First-principles data

[RPBE//r2SCAN+rVV10] low-cristobalite SiO₂(101) carrying 4.9 single (Q³) SiOH groups per 100 Å², reaction O-GaEt2* + H2O2 → O-GaEt(OOH)* + C2H6 (co-reactant's ligand exchange; following O-H* + GaEt3 → O-GaEt2* + C2H6; the grafted Ga is bonded to one O and one OH of the surface), 1.63 nm² supercell (remark: not checked against measurements; includes a rearrangement of the surface): reactant adsorption energy (negative if bound) = -0.38 eV